We ran DFT (LDA) on the (112̄0) face of RuNiAl₆ [P6̄m2] (t_film = 8.4 Å) and found that its vacuum work function is 4.6 eV.

We ran DFT (r2SCAN) on the (110) face of ZrGeSi [F222] (t_film = 4.4 Å) and found that its vacuum work function is 3.8 eV.

When the (111) surface of Mg3Tm [Pm-3m] (5.4 Å film) is calculated with DFT-PBEsol, the vacuum work function is 3.6 eV.

We ran DFT-PBEsol on the (100) face of RhCuAl₄ [I422] (t_film = 8.9 Å) and found that its vacuum work function is 4.2 eV.

We ran PBE+D3(BJ) on a sheet of HfSTe [P3m1] (4 layers) (remark: doubtful) and found that its vacuum work function is 4.8 eV.

Experiment gives Li (bcc, Im-3m) a work function of 2.93 eV (298 K). We ran DFT-PBEsol on the (112̄0) face of Sm-type metallic lithium (t_film = 6.1 Å) and found that its vacuum work function is 3.0 eV.

We ran DFT (LDA) on a 2D form of titanium(IV) sulfide (TiS₂) [P3̄m1] (1L nanosheet) and found that its vacuum work function is 6.0 eV.

We ran DFT-PBEsol on the (112̄0) face of TiMoC₂ [R3̄m] (t_film = 6.1 Å) and found that its vacuum work function is 4.2 eV.

Experiment gives the (110) surface of Mo (Im-3m) a work function of 4.83 eV (single crystal, (110) face, field emission Fowler-Nordheim slope). We ran DFT (LDA) on the (110) face of molybdenum (Mo) (t_film = 15.5 Å) and found that its vacuum work function is 4.8 eV.

When the (112̄0) face of SrZnAlSi₂ [P3m1] (t_film = 8.3 Å) is calculated with DFT (r2SCAN), the vacuum work function is 4.1 eV.

When the (100) face of FeTeS [Pmn2₁] (t_film = 7.2 Å) is calculated with DFT-PBE (remark: doubtful), the vacuum work function is 4.7 eV.

When the (112̄0) face of AuAg [R3̄m] (t_film = 8.6 Å) is calculated with vdW-DF, the vacuum work function is 4.5 eV.

When the (111) face of Ru₃Sb [Pm3̄m] (t_film = 6.8 Å) is calculated with DFT-PBEsol, the vacuum work function is 4.5 eV.

When a neutral bismuth vacancy (VBi) (4-fold site) in a sheet of Bi₂OSe₂ (20-atom supercell) is calculated with DFT (r2SCAN) (remark: doubtful), the vacuum work function is 5.6 eV.

Experiment gives Cu (Fm-3m) a work function of 4.7 eV (approximate value, photoelectric). When the (101̄1) face of hcp copper (t_film = 3.9 Å) is calculated with PBEsol+D3(BJ), the vacuum work function is 4.8 eV.

When a slab cut parallel to the (0001) plane of titanium (Ti) (≈12-Å-thick layer) is calculated with DFT-PBEsol, the vacuum work function is 4.6 eV.

We ran DFT-PBEsol on the (010) face of Ta₂W₃ [Fmmm] (t_film = 9.1 Å) and found that its vacuum work function is 4.9 eV.

We ran PW91 on the (100) face of ThCr2Si2-type BaPd₂As₂ (t_film = 4.5 Å) and found that its vacuum work function is 3.2 eV.

We ran rSCAN on a bismuth atom occupying a selenium lattice site (BiSe) (next to 6 Ge) in a sheet of ScGe₂SbSe₅ (Bi doping level: 20%) (remark: doubtful) and found that its vacuum work function is 4.9 eV.

We ran DFT-PBE on the (111) face of fluorite-type AuGa₂ (t_film = 7.2 Å) and found that its vacuum work function is 4.1 eV.

We ran DFT-PBEsol on the (110) face of Zr₂CO [P4/mmm] (t_film = 4.6 Å) and found that its vacuum work function is 2.6 eV.

When the (010) surface of NbWMo [Fmm2] (6.8 Å film) is calculated with DFT-PBEsol, the vacuum work function is 4.8 eV.

We ran DFT-PBEsol on a (100) film of NiSb2 (about 10 Å thick) and found that its vacuum work function is 4.5 eV.

In the lab, Fe (γ, Fm-3m) shows a work function of 4.31 eV (thermionic). We ran DFT-PBEsol on the (001) face of fcc elemental iron [Fm3̄m] (t_film = 14.0 Å) (remark: not the ground state) and found that its vacuum work function is 4.5 eV.

We ran DFT (r2SCAN) on the (100) face of LaRhGe₃ [I4mm] (t_film = 8.9 Å) and found that its vacuum work function is 4.1 eV.

We ran DFT-PBEsol on the (112̄0) face of HfMoN₂ [P6̄m2] (t_film = 3.6 Å) and found that its vacuum work function is 3.2 eV.

When a (100) film of InBi (about 10 Å thick, with As for the outermost Bi) is calculated with DFT (LDA), the vacuum work function is 4.4 eV.

When the (001) face of Hf₃C₂N [I4/mmm] (t_film = 6.9 Å) is calculated with DFT-PBEsol, the vacuum work function is 3.4 eV.

We ran DFT-PBEsol on the (110) face of cubic VFeSb (t_film = 10.1 Å) (remark: doubtful) and found that its vacuum work function is 4.3 eV.

Measurements on the (111) surface of Ni (Fm-3m) find a work function of 5.3 eV ((111) face). We ran DFT-PBE on the (111) face of nickel (Ni) (t_film = 6.1 Å) and found that its vacuum work function is 5.0 eV.

When a bromine atom occupying a sulfur lattice site (BrS) (4-fold site) in a sheet of CaBiS₂F (Br doping level: 25%) is calculated with DFT-PBE (remark: doubtful), the vacuum work function is 5.8 eV.

We ran DFT (r2SCAN) on the (112̄0) face of PtCoO₂ delafossite (t_film = 7.0 Å) and found that its vacuum work function is 4.5 eV.